ordered Ga0.4Al0.6P (Imm2) | RPBE (remark: doubtful: it includes the strain energy of another functional's geometry) | ΔEf: -0.52 eV/atom